Calculated properties

Compound & System & Method & Remark & Initial-state ΔBE(O 1s) vs. the O mean in the defect-free film [eV] & Initial-state O 1s core-level binding energy shift relative to the same atom in the defect-free structure [eV] \\
\hline
a-In–Ga–Zn–O with cation ratio In:Ga:Zn = 2:3:1 & O atom (bonded to 2 Ga and 1 Zn; 3.56 Å from the defect) at an O vacancy holding one H (charge +1; as H on metal; the missing O was bonded to 2 Ga and 1 Zn; nearest metals Ga at 1.7 Å, Zn at 2.2 Å, Ga at 2.2 Å, Zn at 2.8 Å and Ga at 3.2 Å) & r2SCAN & not checked against measurements; a learned potential made the glass; includes a lasting rearrangement of the glass; without the cell's charged background, about 0.2 eV higher per unit of positive charge; with the core hole its sign may differ & 0.56 & 0.73 \\
a-In–Ga–Zn–O with cation ratio In:Ga:Zn = 2:1:2 & O atom (bonded to 1 Ga and 2 Zn; 2.77 Å from the defect) at interstitial H (charge -1; as H on metal; nearest metals Zn at 1.6 Å, Ga at 2.9 Å, In at 3.0 Å, Zn at 3.0 Å and In at 3.5 Å) & r2SCAN & not checked against measurements; a learned potential made the glass; usually not the lowest form at this charge; without the cell's charged background, about 0.2 eV higher per unit of positive charge; with the core hole its sign may differ & -0.12 & -0.16 \\
a-In–Ga–Zn–O with cation ratio In:Ga:Zn = 3:1:1 & O atom (bonded to 3 In; 3.08 Å from the defect) at an O vacancy (charge 0; the missing O was bonded to 1 In and 2 Ga; nearest metals In at 1.4 Å, Ga at 1.8 Å, Ga at 2.3 Å, In at 3.5 Å and In at 3.5 Å) & r2SCAN & not checked against measurements; a learned potential made the glass; it may ionize in a larger cell; with the core hole its sign may differ & -0.58 & 0.09 \\
a-In–Ga–Zn–O with cation ratio In:Ga:Zn = 4:1:1 & O atom (neighbours Zn at 1.94 Å (which has 3 O), In at 2.14 Å (6 O), In at 2.14 Å (6 O); 2.99 Å from the defect) at an O vacancy with one H 2.9 Å away (charge -1; as H on metal; the missing O was bonded to 3 In and 1 Zn; the metals nearest to the vacant site are In at 1.9 Å, In at 2.1 Å, Zn at 2.2 Å, In at 2.2 Å and In at 3.6 Å) & r2SCAN & not checked against measurements; a learned potential made the glass; it may ionize in a larger cell; metals trap two of the electrons, and in HSE06 such forms are almost never as stable as charge +1; without the cell's charged background, about 0.2 eV higher per unit of positive charge; with the core hole its sign may differ & -0.57 & -0.99 \\
amorphous In-Ga-Zn oxide (In:Ga:Zn = 5:1:6) & O atom (bonded to 2 In and 2 Zn; 3.45 Å from the defect) at an O vacancy with one H 2.0 Å away (charge -1; as H on metal; the missing O was bonded to 1 In, 1 Ga and 1 Zn; the metals nearest to the vacant site are Zn at 1.6 Å, Ga at 1.7 Å, In at 2.3 Å, Zn at 3.4 Å and In at 3.4 Å) & r2SCAN & not checked against measurements; a learned potential made the glass; it may ionize in a larger cell; metals trap two of the electrons, and in HSE06 such forms are almost never as stable as charge +1; without the cell's charged background, about 0.2 eV higher per unit of positive charge; with the core hole its sign may differ & -0.06 & -0.12 \\
a-In–Ga–Zn–O with cation ratio In:Ga:Zn = 5:1:3 & O atom (bonded to 3 In and 1 Zn; 2.57 Å from the defect) at an O vacancy with one H 3.7 Å away (charge +1; as H on metal; the missing O was bonded to 3 In and 1 Zn; the metals nearest to the vacant site are Zn at 1.6 Å, In at 2.1 Å, In at 2.6 Å, Zn at 3.0 Å and In at 3.0 Å) & r2SCAN & not checked against measurements; a learned potential made the glass; without the cell's charged background, about 0.2 eV higher per unit of positive charge; with the core hole its sign may differ & 0.19 & 0.09 \\
amorphous oxide of In and Ga in the atomic ratio 2:1 & O atom (bonded to 4 In; to 3 In without the defect; 3.81 Å from the defect) at an O vacancy (charge 0; the missing O was bonded to 4 In; nearest metals In at 1.7 Å, In at 1.9 Å, In at 2.3 Å, In at 2.4 Å and Ga at 3.5 Å) & r2SCAN & not checked against measurements; a learned potential made the glass; it may ionize in a larger cell; with the core hole its sign may differ & -0.07 & 0.34 \\
amorphous oxide of In and Ga in the atomic ratio 3:1 & O atom (bonded to 3 In; 3.61 Å from the defect) at an O vacancy (charge 0; the missing O was bonded to 3 In and 1 Ga; nearest metals In at 1.8 Å, In at 2.0 Å, Ga at 2.1 Å, In at 2.7 Å and Ga at 3.7 Å) & r2SCAN & not checked against measurements; a learned potential made the glass; it may ionize in a larger cell; with the core hole its sign may differ & -0.64 & -0.10 \\
amorphous oxide of In and Ga in the atomic ratio 1:5 & O atom (bonded to 1 In and 2 Ga; 3.19 Å from the defect) at an O vacancy holding one H (charge -1; as H on metal; the missing O was bonded to 1 In and 2 Ga; nearest metals Ga at 1.6 Å, In at 1.7 Å, Ga at 2.2 Å, Ga at 3.3 Å and In at 3.4 Å) & r2SCAN & not checked against measurements; a learned potential made the glass; metals trap two of the electrons, and in HSE06 such forms are almost never as stable as charge +1; includes a lasting rearrangement of the glass; without the cell's charged background, about 0.2 eV higher per unit of positive charge; with the core hole its sign may differ & -0.46 & -0.37 \\
amorphous oxide of Ga and Zn in the atomic ratio 1:1 & O atom (bonded to 2 Ga and 1 Zn; 2.79 Å from the defect) at an O vacancy (charge 0; the missing O was bonded to 1 Ga and 2 Zn; nearest metals Ga at 1.4 Å, Zn at 1.5 Å, Zn at 1.8 Å, Ga at 3.3 Å and Ga at 3.4 Å) & r2SCAN & not checked against measurements; a learned potential made the glass; with the core hole its sign may differ & -0.40 & -0.05 \\
amorphous oxide of Ga and Zn in the atomic ratio 1:5 & O atom (bonded to 4 Zn; 2.93 Å from the defect) at an O vacancy holding two H (charge 0; as two H on metals; the missing O was bonded to 4 Zn; nearest metals Zn at 1.6 Å, Zn at 2.1 Å, Zn at 2.1 Å, Zn at 2.7 Å and Zn at 3.5 Å) & r2SCAN & not checked against measurements; a learned potential made the glass; includes a lasting rearrangement of the glass; with the core hole its sign may differ & 0.01 & 0.18 \\
amorphous oxide of In and Zn in the atomic ratio 1:2 & O atom (bonded to 1 In and 3 Zn; 3.11 Å from the defect) at an O vacancy (charge 0; the missing O was bonded to 2 In and 2 Zn; nearest metals In at 1.8 Å, Zn at 1.8 Å, Zn at 2.5 Å, In at 2.7 Å and Zn at 3.1 Å) & r2SCAN & not checked against measurements; a learned potential made the glass; with the core hole its sign may differ & -0.16 & 0.18 \\
a-In–Ga–Zn–O with cation ratio In:Ga:Zn = 1:1:2 & O atom (bonded to 2 Ga and 1 Zn; 3.21 Å from the defect) at interstitial H (charge -1; as H on metal; nearest metals Ga at 1.7 Å, Zn at 1.8 Å, Zn at 2.3 Å, Ga at 2.4 Å and Ga at 3.5 Å) & r2SCAN & not checked against measurements; a learned potential made the glass; usually not the lowest form at this charge; without the cell's charged background, about 0.2 eV higher per unit of positive charge; with the core hole its sign may differ & -0.04 & 0.13 \\
amorphous oxide of Ga and Zn in the atomic ratio 5:1 & O atom (bonded to 3 Ga; 3.63 Å from the defect) at interstitial H (charge +1; as a hydroxyl; nearest metals Ga at 2.3 Å, Ga at 2.4 Å, Ga at 2.7 Å, Ga at 2.9 Å and Ga at 3.1 Å) & r2SCAN & not checked against measurements; a learned potential made the glass; without the cell's charged background, about 0.2 eV higher per unit of positive charge; with the core hole its sign may differ & -0.13 & -0.25 \\
amorphous oxide of In and Ga in the atomic ratio 1:2 & O atom (bonded to 1 In and 3 Ga; 2.75 Å from the defect) at an O vacancy (charge 0; the missing O was bonded to 3 In and 1 Ga; nearest metals In at 1.7 Å, Ga at 2.1 Å, In at 2.3 Å, In at 2.4 Å and Ga at 3.0 Å) & r2SCAN & not checked against measurements; a learned potential made the glass; with the core hole its sign may differ & 0.48 & 0.26 \\
a-In–Ga–Zn–O with cation ratio In:Ga:Zn = 1:3:2 & O atom (bonded to 1 In and 3 Ga; to 1 In and 2 Ga without the defect; 3.40 Å from the defect) at an O vacancy (charge 0; the missing O was bonded to 3 Ga; nearest metals Ga at 1.6 Å, Ga at 2.5 Å, Zn at 2.6 Å, Ga at 2.6 Å and Ga at 3.3 Å) & r2SCAN & not checked against measurements; a learned potential made the glass; with the core hole its sign may differ & 0.18 & -0.31 \\
a-In–Ga–Zn–O with cation ratio In:Ga:Zn = 1:2:1 & O atom (bonded to 1 In, 1 Ga and 1 Zn; 3.50 Å from the defect) at an O vacancy with one H 3.5 Å away (charge -1; as H on metal; the missing O was bonded to 1 In and 2 Ga; the metals nearest to the vacant site are In at 1.5 Å, Ga at 1.7 Å, In at 2.6 Å, Ga at 2.9 Å and Ga at 3.2 Å) & r2SCAN & not checked against measurements; a learned potential made the glass; metals trap two of the electrons, and in HSE06 such forms are almost never as stable as charge +1; without the cell's charged background, about 0.2 eV higher per unit of positive charge; with the core hole its sign may differ & -0.33 & -0.31 \\
Ga$_2$O$_3$ in the amorphous state & O atom (bonded to 3 Ga; 3.68 Å from the defect) at interstitial H (charge +1; as a hydroxyl; nearest metals Ga at 2.4 Å, Ga at 2.4 Å, Ga at 2.8 Å, Ga at 3.0 Å and Ga at 3.3 Å) & r2SCAN & not checked against measurements; a learned potential made the glass; without the cell's charged background, about 0.2 eV higher per unit of positive charge; with the core hole its sign may differ & 0.18 & 0.19 \\
amorphous InGaZnO4 (cooled at 3 K/ps) & O atom (bonded to 1 In, 1 Ga and 2 Zn; 2.74 Å from the defect) at an O vacancy with one H 4.4 Å away (charge +1; as H on metal; the missing O was bonded to 2 Ga and 1 Zn; the metals nearest to the vacant site are Ga at 1.8 Å, Ga at 2.0 Å, Zn at 2.7 Å, Zn at 2.9 Å and Zn at 3.2 Å) & r2SCAN & not checked against measurements; a learned potential made the glass; without the cell's charged background, about 0.2 eV higher per unit of positive charge; with the core hole its sign may differ & 0.29 & 0.10 \\
a-In–Ga–Zn–O with cation ratio In:Ga:Zn = 1:3:6 & O atom (bonded to 3 Ga; 3.17 Å from the defect) at an O vacancy holding one H (charge -1; as H on metal; the missing O was bonded to 1 Ga and 3 Zn; nearest metals Zn at 1.7 Å, Ga at 1.8 Å, Zn at 2.1 Å, Zn at 2.1 Å and Ga at 3.4 Å) & r2SCAN & not checked against measurements; a learned potential made the glass; it may ionize in a larger cell; metals trap two of the electrons, and in HSE06 such forms are almost never as stable as charge +1; without the cell's charged background, about 0.2 eV higher per unit of positive charge; with the core hole its sign may differ & 0.45 & -0.06 \\
a-In–Ga–Zn–O with cation ratio In:Ga:Zn = 1:4:1 & O atom (bonded to 1 In, 2 Ga and 1 Zn; 2.60 Å from the defect) at an O vacancy (charge 0; the missing O was bonded to 3 Ga and 1 Zn; nearest metals Ga at 1.4 Å, Ga at 1.8 Å, Ga at 2.4 Å, Zn at 2.5 Å and Ga at 3.7 Å) & r2SCAN & not checked against measurements; a learned potential made the glass; with the core hole its sign may differ & 0.06 & -0.06 \\
a-In–Ga–Zn–O with cation ratio In:Ga:Zn = 2:1:3 & O atom (bonded to 2 In and 2 Zn; 2.67 Å from the defect) at interstitial H (charge -1; as a hydroxyl; nearest metals Zn at 2.5 Å, In at 2.5 Å, Zn at 2.5 Å, Zn at 2.6 Å and In at 2.7 Å) & r2SCAN & not checked against measurements; a learned potential made the glass; it may ionize in a larger cell; metals trap two of the electrons, and in HSE06 such forms are almost never as stable as charge +1; without the cell's charged background, about 0.2 eV higher per unit of positive charge; with the core hole its sign may differ & -0.22 & -0.24 \\
amorphous oxide of Ga and Zn in the atomic ratio 2:1 & O atom (bonded to 2 Ga and 2 Zn; 2.21 Å from the defect) at an O vacancy (charge +2; the missing O was bonded to 2 Ga and 2 Zn; nearest metals Ga at 2.1 Å, Ga at 2.3 Å, Zn at 2.4 Å, Zn at 2.7 Å and Ga at 3.6 Å) & r2SCAN & not checked against measurements; a learned potential made the glass; without the cell's charged background, about 0.2 eV higher per unit of positive charge; with the core hole its sign may differ & 0.11 & 0.69 \\
amorphous In-Ga oxide (In:Ga = 1:1) & O atom (bonded to 2 In and 1 Ga; 3.90 Å from the defect) at an O vacancy (charge +2; the missing O was bonded to 1 In and 2 Ga; nearest metals Ga at 2.1 Å, In at 2.3 Å, Ga at 2.4 Å, Ga at 3.0 Å and In at 3.5 Å) & r2SCAN & not checked against measurements; a learned potential made the glass; without the cell's charged background, about 0.2 eV higher per unit of positive charge; with the core hole its sign may differ & 0.22 & -0.04 \\